{"compound": "Cu3CdFe4O12", "space_group": "Im-3, no. 204", "method": "r²SCAN+U", "states at the Fermi level per eV per atom of its element (Cu 3d)": 0.032, "states at the Fermi level per eV per atom of its element (Cd 4d)": 0.001, "states at the Fermi level per eV per atom of its element (Fe 3d)": 0.097, "states at the Fermi level per eV per atom of its element (O 2p)": 0.11}
{"compound": "MnFe4Al3", "space_group": "P4/mmm, no. 123", "method": "r2SCAN", "states at the Fermi level per eV per atom of its element (Mn 3d)": 0.60, "states at the Fermi level per eV per atom of its element (Fe 3d)": 0.56, "states at the Fermi level per eV per atom of its element (Al 3p)": 0.11}
{"compound": "Zr4TiTe8", "space_group": "C2/m, no. 12", "method": "r²SCAN+rVV10", "states at the Fermi level per eV per atom of its element (Zr 4d)": 0.79, "states at the Fermi level per eV per atom of its element (Ti 3d)": 1.26, "states at the Fermi level per eV per atom of its element (Te 5s)": 0.005, "states at the Fermi level per eV per atom of its element (Te 5p)": 0.10}
{"compound": "PdPtGe2", "space_group": "Pmn21", "method": "r2SCAN", "states at the Fermi level per eV per atom of its element (Pd 4d)": 0.19, "states at the Fermi level per eV per atom of its element (Pt 5d)": 0.20, "states at the Fermi level per eV per atom of its element (Ge 4s)": 0.081, "states at the Fermi level per eV per atom of its element (Ge 4p)": 0.21}
{"compound": "Fe12N5", "space_group": "P-31m, no. 162", "method": "r2SCAN", "states at the Fermi level per eV per atom of its element (Fe 3d)": 0.73, "states at the Fermi level per eV per atom of its element (N 2p)": 0.14}
{"compound": "Y2Cr2Co15", "space_group": "R-3m, no. 166", "method": "r2SCAN", "states at the Fermi level per eV per atom of its element (Y 4d)": 0.41, "states at the Fermi level per eV per atom of its element (Cr 3d)": 0.88, "states at the Fermi level per eV per atom of its element (Co 3d)": 0.77}
{"compound": "Ag2Sb", "space_group": "C2/m, no. 12", "method": "r2SCAN", "states at the Fermi level per eV per atom of its element (Ag 4d)": 0.057, "states at the Fermi level per eV per atom of its element (Sb 5s)": 0.039, "states at the Fermi level per eV per atom of its element (Sb 5p)": 0.63}
{"compound": "Y6MgIn", "space_group": "P4/mmm, no. 123", "method": "r2SCAN", "states at the Fermi level per eV per atom of its element (Y 4d)": 1.04, "states at the Fermi level per eV per atom of its element (In 5s)": 0.013, "states at the Fermi level per eV per atom of its element (In 5p)": 0.22}
{"compound": "SrCa2B18", "space_group": "P4/mmm, no. 123", "method": "r2SCAN", "states at the Fermi level per eV per atom of its element (Sr 4d)": 0.022, "states at the Fermi level per eV per atom of its element (Ca 3d)": 0.021, "states at the Fermi level per eV per atom of its element (B 2p)": 0.011}
{"compound": "PdIn4", "space_group": "I4/mmm, no. 139", "method": "r2SCAN", "states at the Fermi level per eV per atom of its element (Pd 4d)": 0.15, "states at the Fermi level per eV per atom of its element (In 5s)": 0.066, "states at the Fermi level per eV per atom of its element (In 5p)": 0.42}
{"compound": "ThP2", "space_group": "Pnma", "method": "r2SCAN", "states at the Fermi level per eV per atom of its element (Th 6d)": 0.073, "states at the Fermi level per eV per atom of its element (Th 5f)": 0.054, "states at the Fermi level per eV per atom of its element (P 3p)": 0.082}
{"compound": "Y2InSi", "space_group": "P21/m, no. 11", "method": "r2SCAN", "states at the Fermi level per eV per atom of its element (Y 4d)": 0.97, "states at the Fermi level per eV per atom of its element (In 5s)": 0.010, "states at the Fermi level per eV per atom of its element (In 5p)": 0.32, "states at the Fermi level per eV per atom of its element (Si 3p)": 0.16}
{"compound": "Y2Cu2P3", "space_group": "C2/m", "method": "r2SCAN", "states at the Fermi level per eV per atom of its element (Y 4d)": 0.067, "states at the Fermi level per eV per atom of its element (Cu 3d)": 0.021, "states at the Fermi level per eV per atom of its element (P 3p)": 0.039}
{"compound": "Hf4BTe5", "space_group": "C2/m, no. 12", "method": "r²SCAN+rVV10", "states at the Fermi level per eV per atom of its element (Hf 5d)": 0.45, "states at the Fermi level per eV per atom of its element (B 2p)": 0.062, "states at the Fermi level per eV per atom of its element (Te 5s)": 0.003, "states at the Fermi level per eV per atom of its element (Te 5p)": 0.24}
{"compound": "Ti3Nb2Al3", "space_group": "Immm", "method": "r2SCAN", "states at the Fermi level per eV per atom of its element (Ti 3d)": 0.92, "states at the Fermi level per eV per atom of its element (Nb 4d)": 0.74, "states at the Fermi level per eV per atom of its element (Al 3p)": 0.18}
{"compound": "Mg3Ir", "space_group": "Pnma, no. 62", "method": "r2SCAN", "states at the Fermi level per eV per atom of its element (Ir 5d)": 0.31}